First-principles data

According to DFT (LDA), ZnO in the wurtzite structure ((0001) epitaxial film, in-plane biaxial strain +3%) (remark: not checked against measurements) has an ε⊥^S (static, E ⊥ c) of 10.02 and a c-axis static dielectric constant, strain-clamped of 10.90.
According to hybrid DFT (HSE06), wurtzite Al0.67Sc0.33N with Si on 4.17% of the cation sites and C on 4.17% of the anion sites (unstressed, disorder represented by a single Al30Sc16Si2C2N46 quasirandom cell) has an ε⊥^S (static, E ⊥ c) of 9.48 and a c-axis static dielectric constant, strain-clamped of 13.57.
At the DFT (r2SCAN) level, wurtzite AlN co-doped with Zn (16.7% of cation sites) and Zr (16.7% of cation sites) ((0001) film, εxx = εyy = +1%, single SQS cell (Al32Zn8Zr8N48)) (remark: not checked against measurements) shows an ε⊥^S (static, E ⊥ c) of 10.26 and a c-axis static dielectric constant, strain-clamped of 14.44.
According to r²SCAN+rVV10, wurtzite-type ZnO containing Si at 4.17% of cation sites and charge-balancing cation vacancies at 4.17% of cation sites (unstressed, disorder represented by a single Zn44Si2O48 quasirandom cell) (remark: not checked against measurements) has an ε⊥^S (static, E ⊥ c) of 8.79 and a c-axis static dielectric constant, strain-clamped of 9.86.
At the hybrid DFT (HSE06) level, scandium-doped wurtzite AlN (25% of cation sites) (unstressed, disorder represented by a single Al36Sc12N48 quasirandom cell) shows an ε⊥^S (static, E ⊥ c) of 8.88 and a c-axis static dielectric constant, strain-clamped of 11.86.
At the DFT (LDA) level, wurtzite AlN with Nd on 33.3% of the cation sites (stress-free, one quasi-random Al32Nd16N48 cell) shows an ε⊥^S (static, E ⊥ c) of 13.01 and a c-axis static dielectric constant, strain-clamped of 15.44.
At the DFT (r2SCAN) level, wurtzite ZnO co-doped with Na (4.17% of cation sites) and Sc (4.17% of cation sites) (unstressed, disorder represented by a single Zn44Na2Sc2O48 quasirandom cell) (remark: not checked against measurements) shows an ε⊥^S (static, E ⊥ c) of 8.62 and a c-axis static dielectric constant, strain-clamped of 9.79.
At the DFT (LDA) level, wurtzite-type AlN containing Si at 12.5% of cation sites and charge-balancing cation vacancies at 4.17% of cation sites (unstressed, disorder represented by a single Al40Si6N48 quasirandom cell) shows an ε⊥^S (static, E ⊥ c) of 8.28 and a c-axis static dielectric constant, strain-clamped of 9.93.